A free-standing (100) nanofilm (thickness 1.22 nm) of cubic PtAl in P2$_{1}$3, cubic (10 atomic layers thick, Al/Pt termination on both sides, each cut 0.92 Å above the adjacent Al/Pt layer, ordered F adsorption on the top side at a coverage of 4.2 atoms/nm²) was studied in r2SCAN, where its F height above the topmost atom of the film equals 1.58 Å and its d$_{min}$(F_ads–Al) equals 1.67 Å.